Computed values

compound	symmetry	method	average DOS within approximately ±0.2 eV of the Fermi level [states/eV per atom]	G_Hill [GPa]	VRH-averaged elastic modulus E [GPa]	VRH Poisson's ratio	longitudinal acoustic velocity (polycrystalline average) [km s⁻¹]	v_t (polycrystal) [km s⁻¹]
NbCr2C2N	Amm2	DFT-r2SCAN	0.277	219.7	540.3	0.230	9.401	5.569